{"formula": "Ca2H3Br", "sg": "P-3m1", "case": "ε_[0001] = -0.8%, uniaxial", "xc": "LDA", "volume [Å³ per atom]": 13.7}